DFT results

Crystal & Space group & Case & Method & Remark & Result \\
\hline
Si-doped Σ13 (320)[001] symmetric tilt grain boundary in fcc Cu & - & one solute atom per 0.69 nm² & RPBE & only its sign in r2SCAN was checked against measurements & Rice-Wang change in the work of separation per solute atom (negative if embrittling) (solute at its most stable site on either fracture surface) 0.02 eV \\
3C-silicon carbide & - & interstitial H neighboring a C-on-Si antisite defect ($\mathrm{H_{i}}$–$\mathrm{C_{Si}}$), in its lowest form at each charge & HSE06 & not checked against measurements & transition level above the valence band top at a hydrostatic volume change of -1.5% (+1/0) 1.483 eV; transition level above the valence band top at a hydrostatic volume change of +1.5% (+1/0) 1.460 eV; transition level above the valence band top at -2% biaxial strain in the (001) plane in the most favourable orientation (+1/0) 1.409 eV; transition level above the valence band top at +2% biaxial strain in the (001) plane in the most favourable orientation (+1/0) 1.304 eV; transition level above the valence band top at -1% strain under uniaxial stress along [110] in the most favourable orientation (+1/0) 1.401 eV; transition level above the valence band top at +1% strain under uniaxial stress along [110] in the most favourable orientation (+1/0) 1.421 eV \\
amorphous HfO2 with 6.7 OH per nm² & - & reaction Hf(NMe2)4 → HfC8H24N4(H)* (in which the surface's O-H bond parts, with what it took from the surface in brackets; Hf(NMe2)4 = tetrakis(dimethylamido)hafnium) at a full inhibitor layer of methoxytrimethylsilane (bound by SiMe3(OMe) + H* → SiC3H9* + CH4O; 2.5 per nm²), 1.19 nm² cell, gas at 10 Pa & transition-state theory on ωB97M-V//r²SCAN+rVV10 & not checked against measurements; a product has no bond to the surface, and might desorb; an unconfirmed saddle; one patch of a glass that a learned potential made; the product can fall back, so it assumes a further step that takes 1 s; with estimated vibrations & log10 of the net rate per site in s⁻¹, ignoring competing reactions (150 °C) -12.2; log10 of the net rate per site in s⁻¹, ignoring competing reactions (250 °C) -13.9; log10 of the net rate per site in s⁻¹, ignoring competing reactions (350 °C) -15.0 \\
amorphous In-Zn-O with In:Zn = 1:1 & - & O atom (neighbours Zn at 1.97 Å (which has 4 O), In at 2.05 Å (5 O), In at 2.11 Å (6 O); 2.39 Å from the defect) at interstitial H (charge 0; as H on metal; nearest metals Zn at 1.8 Å, Zn at 1.8 Å, In at 2.9 Å, In at 3.0 Å and Zn at 3.2 Å) & r2SCAN & a learned potential made the glass; the structure isn't a minimum in HSE06; this form is never the stable one in HSE06 & net s spin on the atom (in its PAW sphere) 0.004 electrons; net p spin on the atom (in its PAW sphere) 0.125 electrons \\
one Co atom on free-standing monolayer GaSe with one Se vacancy in the upper face & - & where it lands from above & r²SCAN+rVV10 & this method missed its lab check & height above the sheet's mid-plane 2.29 Å \\
amorphous In-Ga-Zn-O (In:Ga:Zn = 4:2:3) & - & O atom (of a hydroxyl; neighbours In at 2.13 Å (which has 5 O), Zn at 2.16 Å (4 O), In at 2.22 Å (5 O); H at 0.976 Å; 0.98 Å from the defect) at interstitial H (charge +1; as a hydroxyl; nearest metals In at 2.6 Å, In at 2.7 Å, Zn at 2.9 Å, In at 3.2 Å and In at 3.3 Å) & r2SCAN & such values missed their lab check; a learned potential made the glass & quadrupole coupling C_Q of ¹⁷O -5.93 MHz; field-gradient asymmetry η 0.40 \\
pair of neutral Ni and Zr atoms in vacuum & - & lowest electronic state found & scalar-relativistic r²SCAN & - & energy of the next electron configuration found above the lowest (1.8 Å apart) 0.21 eV; energy of the next electron configuration found above the lowest (2 Å apart) 0.18 eV \\
α-quartz silica & No. 154 & interstitial Ir ($\mathrm{Ir_{i}}$), net spin 0 μB at charge -1 and 1 μB at charge -2, in a metastable form at charge -1 & DD-r²SCAN + one-dimensional multiphonon theory with HSE06 coupling & the repulsion is overstated; such values missed their lab check badly, and real capture can be far faster & direct multiphonon capture cross-section at 300 K (electron capture at charge -1) 7e-21 cm² \\
H-decorated O vacancy near the interface of amorphous SiO$_{2}$ on amorphous InGaZnO$_{4}$ (interface model 2) & - & 0.4 Å into the amorphous SiO2 from interface 1 & HSE06 & one site in one model; the passivant doesn't stay bonded at the defect; includes a wider rearrangement of the stack; an unsure charge correction; its depth differs with its charge; this method missed its lab check & transition level above valence band of amorphous InGaZnO4 (+3/+1) 1.99 eV \\
amorphous In-Ga-Zn-O (In:Ga:Zn = 5:1:3) & - & In atom (bonded to 6 O; 2.96 Å from the defect) at interstitial H (charge -1; as a hydroxyl; nearest metals Zn at 2.6 Å, In at 2.6 Å, Zn at 3.0 Å, In at 3.0 Å and In at 3.2 Å) & r2SCAN & such values missed their lab check, which had only other elements; a learned potential made the glass; it may ionize in a larger cell; metals trap two of the electrons, and in HSE06 such forms are almost never as stable as charge +1; includes a lasting rearrangement of the glass & quadrupole coupling C_Q of ¹¹⁵In 268 MHz; field-gradient asymmetry η 0.40 \\
clean Ru(0001) & - & Cl atom (in BCl2; bonded to B, and to Ru of the surface; one of 2 alike) of reacted BCl3 (split into BCl2 (on Ru) and Cl (on Ru)), coverage 0.99 per nm² & PBEsol ΔSCF on r²SCAN+rVV10 geometries & not checked against measurements; other products may be lower & core-level Cl 2p3/2 binding-energy shift (relative to Cl bonded to B in gaseous BCl3, after adding the adsorbate-free surface's work function) -2.53 eV \\
phosphorus on the Al sublattice at the Σ5 (210)[001] symmetric tilt grain boundary in L1₂-ordered Al$_{3}$Sc & - & 0.89 solute atoms per nm² & r²SCAN + Landauer transport & this method missed its lab check on pure metals' clean boundaries; may not be converged & specific resistance added to the clean boundary's 0.17 fΩ m²; specific resistance 1.70 fΩ m²; mean electron reflection probability 49.5 %; Landauer conductance per area 0.2908 ×10¹⁵ S/m² \\
V_O in a-Ga-Zn-O (Ga:Zn = 1:2) & - & 156-atom sample no. 4 & HSE06 + transition-state theory with r²SCAN prefactors & a learned potential made the glass; not checked against measurements & log10 of the defect's diffusivity in cm²/s (at 100 °C, Fermi level at the conduction band minimum, with trapping at charge 0) -27.9; log10 of the defect's diffusivity in cm²/s (at 200 °C, Fermi level at the conduction band minimum, with trapping at charge 0) -21.9; log10 of the defect's diffusivity in cm²/s (at 300 °C, Fermi level at the conduction band minimum, with trapping at charge 0) -18.0; log10 of the defect's diffusivity in cm²/s (at 400 °C, Fermi level at the conduction band minimum, with trapping at charge 0) -15.3 \\
cubic diamond (carbon) & - & substitutional N neighboring substitutional N ($\mathrm{N_{C}}$–$\mathrm{N_{C}}$), in its lowest form at each charge & r2SCAN & - & lowest principal value of the elastic dipole (positive if it expands the crystal) (charge 0) -8.1 eV; middle principal value of the elastic dipole (positive if it expands the crystal) (charge 0) -8.1 eV; highest principal value of the elastic dipole (positive if it expands the crystal) (charge 0) 28.2 eV \\
bare NiAl(110) slab & - & reaction Hf(NMe2)4 → C8H23HfN4* + H* (by C-H scission; Hf(NMe2)4 = tetrakis(dimethylamido)hafnium) at a full inhibitor layer of aniline (bound by aniline → C6H6N* + ½ H2; 4.3 per nm²), 0.92 nm² cell & r²SCAN+rVV10 & not checked against measurements; the inhibitors move aside, over an unknown barrier & reaction energy (from the separated reactants to the adsorbed products) 0.40 eV \\
a-InGaZnO$_{4}$ model prepared by cooling at 270 K/ps & - & In atom (bonded to 6 O at 2.08 to 2.37 Å), defect-free, quenched sample 5 & HSE06 on r²SCAN geometries & such values missed their lab check, which had only other elements; a learned potential made the glass; the sign means little, as η is near 1 & quadrupole coupling C_Q of ¹¹⁵In -136 MHz \\